According to HSE06, ordered LaOI$_{0.25}$Cl$_{0.75}$ (space group P4mm) has a computed energy band gap of 4.82 eV.